We ran r²SCAN on Hf1 Ti2 Zn3 (space group P-3m1) and found that its interband ε2 (0.5 eV) is 50, its interband ε2 (0.75 eV) is 38, its interband ε2 (1 eV) is 30, its interband ε2 (1.25 eV) is 25, its interband ε2 (1.5 eV) is 31 and its interband ε2 (2 eV) is 22.